Simulation summary

Formula & Space group & System & Functional & Result \\
\hline
Bi2Ge2S5 & P-3m1 & - & r2SCAN+D4 & average volume per atom 23.6 Å^3/atom \\
Zr$_6$Ge$_2$O (110) & P4/mnc & - & DFT (r2SCAN) & surface energy σ 1.63 J/m2 \\
La$_2$InTe & Cmcm & - & DFT (r2SCAN) & average volume per atom 33.8 Å^3/atom \\
BiSc6Se5 & C2/m & - & Meep, on r2SCAN & WGP extinction ratio at 365 nm 16.9 dB; wire-grid polarizer transmittance at 365 nm 66 % \\
calcium hexafluoroplatinate & R$\bar{3}$ & - & r2SCAN+rVV10 & shear modulus G 15 GPa; tensile modulus 38 GPa \\
Zr$_4$CuO$_2$ & Cmcm & - & DFT (r2SCAN) & r2SCAN resistivity of a square wire of width 8 nm at 300 K, including any spin-orbit correction 50.2 μΩ-cm; τ$_{Drude}$ (300 K, r2SCAN, SOC-corrected where applicable) 8.0 fs; r2SCAN Ziman electron-phonon resistivity at 77 K, SOC-corrected where applicable 7.57 μΩ-cm; unscreened plasma frequency (r2SCAN, spin-orbit corrected where applicable) 3.34 eV; temperature coefficient of the phonon-limited resistivity at 300 K 0.379 % per K; maximum-to-minimum directional resistivity ratio from r2SCAN with any spin-orbit coupling correction 1.98 \\
erbium aluminum borate (11$\bar{2}$3) & R32 & - & DFT (r2SCAN) & surface energy σ 1.32 J/m2 \\
KTaS$_5$ & P2$_1$/c & - & r2SCANh & calculated minimum vertical gap between the valence and conduction bands 2.47 eV; calculated band gap including spin-orbit coupling 2.38 eV; mass density 3.78 g/cm^3; decomposition energy (negative if stable) -6 meV per atom \\
L12 Mg3In & Pm-3m & (110) surface & DFT (r2SCAN) & work function 3.76 eV \\
As8Te3 & R-3m & (0001) surface & r2SCAN+D4 & surface energy σ 0.18 J/m2 \\
MgZn$_2$Te$_3$ & Cc & temperature: 300, mass of: Mg, mass: 65.4 & Boltzmann equation in r2SCAN+rVV10, with Mg's mass set to 65.4 & four-phonon scattering fraction for heat-carrying modes at 300 K from the Boltzmann transport equation with r2SCAN and an altered atomic mass for one element 20.9 %; κ-weighted median phonon MFP at 300 K with mass substitution on one element (Boltzmann transport, r2SCAN meta-GGA) 285.0 nm; lattice thermal conductivity along the a axis at 300 K from the Boltzmann transport equation in r2SCAN with the atomic mass of one element changed 10.99 W m-1 K-1; κ$_l$,b (300 K, BTE, r2SCAN, mass substitution on one element) 10.10 W m-1 K-1; r²SCAN Boltzmann transport lattice thermal conductivity κ$_{lat}$ along c at 300 K with an artificial mass for one element 10.80 W m-1 K-1 \\
Mg$_2$Al$_3$CrS$_8$ & R$\bar{3}$m & temperature: 300, mass of: Al, mass: 52.0 & Boltzmann equation in the hybrid HSE06, with Al's mass set to 52 & average phonon linewidth-to-frequency ratio at 300 K from the HSE06 Boltzmann transport equation with the mass of one element altered 1.06 %; relative coherence contribution to the lattice thermal conductivity at 300 K (BTE, HSE06, mass of one element modified) 3.62 %; HSE06-BTE ratio of four-phonon to total scattering for heat-conducting modes at T = 300 K, with the mass of one atomic species altered 3.9 %; κ$_L$-weighted median phonon MFP at 300 K (HSE06 BTE, one element's atomic mass modified) 105.9 nm \\
Zr$_6$MnBi$_2$ (10$\bar{1}$0) & P$\bar{6}$2m & - & r2SCAN+rVV10 & surface energy σ 1.45 J/m2 \\
YPt2B2C & I4/mmm & (213) surface & DFT (r2SCAN) & work function 3.98 eV \\
Mn$_4$FeGa & C2/m & - & DFT (r2SCAN) & shear modulus G 72 GPa; tensile modulus 173 GPa \\
rhenium ditelluride & P$\bar{1}$ & - & r2SCAN's bands fitted to HSE06's (with spin-orbit coupling) & energy gap E$_g$ of the band structure used, at the HSE06+SOC level 0.81 eV \\